reaction Ni(tmeda)Cl2* → NiCl2* + tmeda* on Ni/Si-terminated NiSi(111) precovered with 5.2 CH3 per nm², 1.54 nm² cell, tmeda: tetramethylethylenediamine; RPBE//rev-vdW-DF2 (remark: the clean surface's value is doubtful; DFT didn't follow the whole path; may be bound too weakly, as this method favours another spin; it binds differently on the clean surface); energy of the transition state less that on the clean surface, both relative to the gas 2.27 eV
reaction Ru(cymene)(chd)* → Ru(cyclo[C(CH(CH2)(CH3))CHCHC(CH3)CHCH])(chd)* + H* on Ru(10-15) precovered with 5.9 CO per nm², 1.69 nm² cell, chd: 1,3-cyclohexadiene, cymene: p-cymene; optB88-vdW//rev-vdW-DF2 (remark: the same calculation in rev-vdW-DF2 missed its lab check on clean surfaces' barriers); energy of the transition state less that on the clean surface, both relative to the gas 1.45 eV
reaction Si2H6* + F* → SiH3SiH2* + HF* on Ru/Si-terminated CsCl-type RuSi(110) precovered with 12.3 F per nm², surface cell area 0.97 nm²; RPBE//rev-vdW-DF2 (remark: the layer has a lower arrangement that the search missed; the surface itself rearranges; the layer rearranges into a lower form than its reference; may include a further rebuilding of the surface; only an estimate, as no saddle converged; it binds differently on the clean surface); energy of the transition state less that on the clean surface, both relative to the gas 3.27 eV
the reaction Rh(hfac)(CO)2* → Rh(hfac)(CO)* + CO* on Rh(211) precovered with 5.6 Al per nm², 1.78 nm² cell, hfac: hexafluoroacetylacetonate; RPBE//rev-vdW-DF2 (remark: it binds differently on the clean surface); energy of the transition state less that on the clean surface, both relative to the gas -1.61 eV
TaI5* → TaI4* + I* on Al3Ta(110), Al-terminated, 3.6 CH3CH(CH2)CH3 nm⁻² precoverage, surface cell area 1.4 nm²; r2SCAN+rVV10//rev-vdW-DF2 (remark: the same calculation in rev-vdW-DF2 missed its lab check on clean surfaces' barriers; the layer rearranges into a higher form than its reference, and a lower one may exist; it binds differently on the clean surface; the top lies below the separated reactants or products); energy of the transition state less that on the clean surface, both relative to the gas 1.86 eV
Si2H6* → SiH3SiH2* + H* on NiSi2(111), Si-terminated, 7.8 CO nm⁻² precoverage, surface cell area 1.15 nm²; RPBE//rev-vdW-DF2 (remark: the layer has a lower arrangement that the search missed; the surface itself rearranges; counts from the reactant's rearranged layer; the top may be too high, as its layer is in a higher form than the reactant's; the layer is metastable; only an estimate, as no saddle converged); energy of the transition state less that on the clean surface, both relative to the gas 0.28 eV
formation of SiCl3* and Cl* from SiCl4* on the Co/Si-terminated CoSi(100) slab with PF3 preadsorbed at a surface density of 3.4 nm⁻², surface cell area 1.17 nm²; RPBE//rev-vdW-DF2 (remark: DFT didn't follow the whole path); energy of the transition state less that on the clean surface, both relative to the gas 0.52 eV
elementary step Ir(acac)3* → Ir(acac)2* + acac* on Ir(111) with 3.1 C2H5 nm⁻² preadsorbed, 1.61 nm² cell, acac: acetylacetonate; rev-vdW-DF2 (remark: this method missed its lab check on clean surfaces' barriers; the clean surface was searched harder than the layer; DFT didn't follow the whole path; the clean surface's value is doubtful); energy of the transition state less that on the clean surface, both relative to the gas 1.03 eV
decomposition of surface-bound (CH3)2NNH2 to surface-bound CH3N(CH2)NH2 and H on Mo(110) with 10.7 coadsorbed NH per nm², surface cell area 1.12 nm²; r2SCAN+rVV10//rev-vdW-DF2 (remark: the same calculation in rev-vdW-DF2 missed its lab check on clean surfaces' barriers; it binds differently on the clean surface); energy of the transition state less that on the clean surface, both relative to the gas 1.67 eV
reaction Ti(N(CH3)2)3(Cp)* → Ti(N(CH3)2)2(Cp)* + N(CH3)2* on Si-terminated C54-TiSi2(111) precovered with 4.4 I per nm², surface cell area 1.82 nm²; optB88-vdW//rev-vdW-DF2 (remark: the same calculation in rev-vdW-DF2 missed its lab check on clean surfaces' barriers; the layer rearranges into a higher form than its reference, and a lower one may exist; it binds differently on the clean surface); energy of the transition state less that on the clean surface, both relative to the gas 0.67 eV
reaction TiCl4* → TiCl3* + Cl* on Al-terminated γ-TiAl(110) precovered with 3.7 CH3CH(CH2)CH3 per nm², surface cell area 1.37 nm²; rev-vdW-DF2 (remark: this method missed its lab check on clean surfaces' barriers; the barrier may be too high, as the path starts above the reactants' lowest state; the surface itself rearranges; the layer rearranges into a higher form than its reference, and a lower one may exist; may include a further rebuilding of the surface); energy of the transition state less that on the clean surface, both relative to the gas 1.54 eV
reaction Ir(CO)2* → Ir(CO)* + CO* on Si-terminated IrSi(011) (axes b < a < c) precovered with 15.3 Si per nm², surface cell area 1.57 nm²; rev-vdW-DF2 (remark: this method missed its lab check on clean surfaces' barriers; the barrier may be too high, as the path starts above the reactants' lowest state; the surface itself rearranges; the layer is metastable; the clean surface was searched harder than the layer); energy of the transition state less that on the clean surface, both relative to the gas -0.70 eV